First-principles data

| crystal | case | method | remark | result |
|---|---|---|---|---|
| amorphous In-Ga-Zn oxide (In:Ga:Zn = 2:2:1) | H atom (of a hydroxyl; nearest O at 0.975 and 2.01 Å; its O has Ga at 1.90 Å (which has 4 O), In at 2.26 Å (5 O)) at interstitial H (charge -1; as a hydroxyl; nearest metals Ga at 2.3 Å, Ga at 2.8 Å, In at 2.9 Å, Zn at 2.9 Å and In at 3.3 Å) | LAK on r2SCAN geometries | such values missed their lab check, which had only other elements; a learned potential made the glass; metals trap two of the electrons, and in HSE06 such forms are almost never as stable as charge +1; includes a lasting rearrangement of the glass | quadrupole coupling C_Q of ²H 0.271 MHz; field-gradient asymmetry η 0.10 |
| isolated system of two neutral aluminum atoms | lowest-lying state found, measured from the free-atom dissociation limit | scalar-relativistic CCSD(T) | not checked against measurements | interaction energy (0.8 Å apart) 105.7 eV; interaction energy (0.9 Å apart) 68.81 eV; interaction energy (1 Å apart) 47.08 eV; interaction energy (1.1 Å apart) 33.50 eV; interaction energy (1.2 Å apart) 24.44 eV; interaction energy (1.3 Å apart) 17.79 eV |
| gas-phase reaction Zr(NMe2)3(dmae) → Zr(NMe2)3 + dmae | dmae: 2-dimethylaminoethoxo | r2SCAN-D4//PBE0-D3(BJ) | not checked against measurements | bond dissociation enthalpy at 298 K 465.1 kJ/mol |
| slab model of the orthorhombic Pca21 ZrO2 (010) surface (free-standing, 7 cation layers) | polar axis along c, clean surfaces | r2SCAN+rVV10 | this method missed its lab check | change from the bulk in the spacing between cation layers 1 and 2 (counted from the face with the higher vacuum level) -1.5 %; change from the bulk in the spacing between cation layers 2 and 3 (counted from the face with the higher vacuum level) 7.7 %; change from the bulk in the spacing between cation layers 3 and 4 (counted from the face with the higher vacuum level) -0.2 %; change from the bulk in the spacing between cation layers 4 and 5 (counted from the face with the higher vacuum level) -0.2 %; change from the bulk in the spacing between cation layers 5 and 6 (counted from the face with the higher vacuum level) 0.3 %; change from the bulk in the spacing between cation layers 6 and 7 (counted from the face with the higher vacuum level) -3.4 % |
| SiO2 (amorphous, OH surface density 4.1/nm²) | etch step (*O)3Si(OH) + H3PO4(g) → (*O)2Si(OH)(OPO(OH)2) + *OH (H3PO4 breaking the Si-O back bond), reacting Si initially has O nearest neighbors at 1.59, 1.62, 1.64 and 1.65 Å and loses its bond to the one at 1.65 Å, 1.45 nm² cell | RPBE//r2SCAN+rVV10 | not checked against measurements; one patch of a glass that a learned potential made; one site of one small amorphous model; the surface is metastable, as it has a lower form | adsorption energy before reaction (negative if bound) -0.28 eV; reaction energy (from the separated reactants to the product) -0.81 eV; reaction energy (from the separated reactants to the product, at the best site found) -0.85 eV |
| amorphous indium gallium oxide with an atomic In:Ga ratio of 3:1 | O atom (bonded to 4 In; 2.80 Å from the defect) at interstitial H (charge -1; as H on metal; nearest metals In at 1.8 Å, In at 2.2 Å, In at 2.5 Å, In at 3.0 Å and In at 3.1 Å) | LAK on r2SCAN geometries | such values missed their lab check; a learned potential made the glass; usually not the lowest form at this charge | quadrupole coupling C_Q of ¹⁷O 4.14 MHz |
| an isolated pair of neutral F and Xe atoms | lowest electronic state found, spin-unrestricted | scalar-relativistic r2SCAN | - | net number of unpaired spins (1.1 Å apart) 1; net number of unpaired spins (1.2 Å apart) 1; net number of unpaired spins (1.3 Å apart) 1; net number of unpaired spins (1.4 Å apart) 1; net number of unpaired spins (1.5 Å apart) 1; net number of unpaired spins (1.6 Å apart) 1 |
| GaMe3 adsorbed on chlorinated rutile TiO2(110), with 2.6 terminal Cl and 2.6 bridging Cl per nm² | adsorbed as the whole molecule, 0.87 per square nanometre | HSE06-D3//r2SCAN+rVV10 | not checked against measurements; depends on the slab's thickness; at best metastable, as a reacted form is lower in r2SCAN+rVV10 | adsorption energy (negative if bound) -1.02 eV |